At the RPBE on r2SCAN geometries level, the recoil ejection of F from the surface of rearranged form of fluorinated wurtzite ZnO(10-10), with F (F sitting 1.93 Å below the top atom, 3-fold coordinated to substrate Zn, kicked straight out along the normal, lateral cell area 1.34 nm², 0 K) (remark: not checked against measurements) shows a rigid dissociation energy for loss of neutral F (no atoms relaxed) of 5.52 eV.
At the RPBE on r2SCAN geometries level, the recoil ejection of GeH from the surface of H-terminated Si<sub>0.5</sub>Ge<sub>0.5</sub>(100)-(2×1) (one H per dimer atom) (whole GeH group kicked along the outward surface normal, 3 Ge–Si bonds to the surface, group's Ge atom 1.49 Å below the topmost atom, 1.22 nm² cell, 0 K) (remark: not checked against measurements) shows an unrelaxed binding energy of GeH (cost of removal as a neutral unit, all atoms fixed) of 5.64 eV.